Within WC, O substituting for N (site 3 of 4) in Zr3NbN4 [I4/mmm] (12.5% O) is found to have a density of states N(E) averaged over approximately EF ± 0.4 eV of 0.400 states/eV per atom.
orthorhombic TaW3Si8 [#65] was studied in GGA-PBEsol, where its density of states N(E) averaged over approximately EF ± 0.4 eV equals 0.232 states/eV per atom.
An O-for-C substitution in trigonal Si3C [#156] (1 in 9) was studied in GGA-PBE, where its density of states N(E) averaged over approximately EF ± 0.4 eV equals 0.185 states/eV per atom.
κ-Fe3AlC [Pm-3m] was studied in GGA-PBEsol, where its density of states N(E) averaged over approximately EF ± 0.4 eV equals 1.035 states/eV per atom, its spin polarization near the Fermi level equals -33.09 %, its elastic tensor component C11 equals 459.7 GPa and its largest local spin magnetic moment μ_spin equals 0.491 μ_B.
A neutral vacant S site (next to 3 W) in trigonal NbWS2Se2 [#156] (24-atom cell) was studied in r2SCAN+SOC, where its density of states N(E) averaged over approximately EF ± 0.4 eV equals 0.413 states/eV per atom.
Within GGA-PBEsol, trigonal TaNb3Cr8 [#156] is found to have a density of states N(E) averaged over approximately EF ± 0.4 eV of 1.035 states/eV per atom and a TaCr2–NbCr2 mixing energy (P63/mmc endmembers as reference) of -0.049 meV atom⁻¹.
Within GGA-PBEsol, a neutral B interstitial in epsilon-ZrH2 (24-atom cell) is found to have a density of states N(E) averaged over approximately EF ± 0.4 eV of 0.261 states/eV per atom.
Hf substituting for Ca (14-fold site) in Ca2CdGe [Fmmm] (12.5% Hf) was studied in GGA-PBE, where its density of states N(E) averaged over approximately EF ± 0.4 eV equals 0.461 states/eV per atom.
orthorhombic TiMoN2 [#25] was studied in DFT-LDA, where its density of states N(E) averaged over approximately EF ± 0.4 eV equals 0.150 states/eV per atom.
Within BLYP, tetragonal PtNi3Si8 [#123] is found to have a density of states N(E) averaged over approximately EF ± 0.4 eV of 0.295 states/eV per atom.
Within GGA-PBEsol, an In-for-Al substitution (next to 9 Al and 5 Ru) in tetragonal Ru2Al3 [#139] (1 in 27) is found to have a density of states N(E) averaged over approximately EF ± 0.4 eV of 0.336 states/eV per atom.
Within GGA-PBE, a Zr-for-Ti substitution (site 1 of 3) in rhombohedral Ti5CN4 [#166] (20% Zr) is found to have a density of states N(E) averaged over approximately EF ± 0.4 eV of 0.360 states/eV per atom.